Calculated properties

Compound	Symmetry	Functional	Result
POCl2F	P2_1/c, #14	r²SCAN+rVV10	mean atomic volume 20.6 Å³ per atom
C10H8F3NO	P-1, #2	r²SCAN+rVV10	single-crystal elastic constant C11 20.4 GPa; single-crystal elastic constant C12 9.8 GPa; single-crystal elastic constant C13 11.0 GPa; single-crystal elastic constant C22 14.6 GPa; single-crystal elastic constant C23 4.4 GPa; single-crystal elastic constant C33 30.5 GPa
Ta3VS6	P6_322, #182	r2SCAN meta-GGA	normalized volume derivative of the magnetic moment, (V/M)(dM/dV) 1.10; K 99.9 GPa
FrLiMgTe2	I-4m2	r²SCAN+rVV10	number of electrons in occupied 5s states per Te atom 1.8; normalized first moment of the occupied Te 5s projected density of states about the VBM -9.74 eV; number of electrons in occupied 5p states per Te atom 5.3; normalized first moment of the occupied Te 5p projected density of states about the VBM -1.14 eV